Calculated properties

| Compound | Symmetry | Case | Functional | Remark | Result | expt. |
|---|---|---|---|---|---|---|
| Ge₃Si₃N₈ | C2 | uniaxially strained by -3% along [001] | GGA-PBEsol | doubtful | harmonic mean of the directional hole effective masses 1.323 mₑ | - |
| PtIrNi₂Si₄ | Pm | - | SevenNet-0 (machine-learned potential) | - | volume per atom 14 Å^3/atom | - |
| TaNbRu₂ | P4/mmm | +3% (100) biaxial strain | PET-OMat-S (machine-learned potential) | - | E_strain 32.45 meV atom⁻¹; average in-plane stress (tensile positive) 10.60 GPa | - |
| BiRuO3 | R3c | - | PW91 | doubtful: it includes the strain energy of another functional's geometry | ΔEf -0.9 eV/atom | - |
| Tl2ClI | P4/mmm | - | r²SCAN | - | lowest optical-branch frequency at the BZ center (negative for an imaginary mode) -32.31 cm-1; average high-frequency dielectric constant 4.720; directionally averaged long-wavelength refractive index 2.172 | - |
| Li₇Pb₂ | Cmmm | uniaxially strained by -0.75% along [100] | r²SCAN | - | calculated electronic band gap 0.0 eV | - |
| HfVCSi | R3m | - | LAK | - | electronic density of states near the Fermi level (within about 0.2 eV) 0.485 states/eV per atom; mean magnitude of the group velocity on the Fermi surface 3.872 10⁵ m/s; spin polarization around the Fermi energy 13.36 %; largest on-site spin moment 0.810 Bohr magnetons | - |
| LiSr₃IrO₆ | R-3c | -0.5% (0001) biaxial strain | CHGNet 0.3.0 (machine-learned potential) | - | E_strain 0.335 meV atom⁻¹; average in-plane stress (tensile positive) -0.793 GPa | - |
| Sn₂SSe₃ | - | ultrathin sheet | GGA-PBE | - | harmonic mean of the directional hole effective masses 0.418 mₑ | - |
| Al₂PAs | P-4m2 | - | GFN1-xTB (tight binding) | - | G_VRH 32.86 GPa; polycrystalline Young's modulus (Hill) 85.03 GPa; elastic constant C11 120.7 GPa; elastic constant C12 30.83 GPa; elastic constant C13 54.48 GPa; elastic constant C33 97.32 GPa | - |
| Ce₃ZrO₈ | C2/m | at 5 gigapascals | GGA-PBEsol | - | unit-cell edge length a 12.33 angstrom; lattice parameter b 3.743 angstrom; length of lattice vector c 6.462 angstrom; crystal density 7.231 g/cm³; average distance from each atom to its closest neighbor 2.238 angstrom; minimum distance from Zr to its nearest neighbors 2.189 angstrom | - |
| PtZrTiS₆ | - | ultrathin sheet | PW91 | - | ionization energy 6.2 eV | - |
| monoclinic hafnium(IV) oxide | - | - | r²SCAN | - | calculated electronic band gap 4.6 eV | band gap 5.8 eV (monoclinic) |
| 1T-platinum(IV) selenide | - | -3% biaxial strain parallel to (0001), zero out-of-plane strain | PBE+D3(BJ) | - | electronic density of states near the Fermi level (within about 0.2 eV) 0.252 states/eV per atom; mean magnitude of the group velocity on the Fermi surface 4.954 10⁵ m/s; E_strain 30.24 meV atom⁻¹; average in-plane stress (tensile positive) -8.575 GPa | - |
| SnGe | F-43m | at 2 GPa | GGA-PBEsol | - | calculated electronic band gap 0.0 eV | - |
| Ba₃ZrTi₂O₉ | P4/mmm | shear strain of +4.5% between the [110] and [001] directions | MACE-MPA-0 (machine-learned potential) | - | tangential stress 4.312 GPa | - |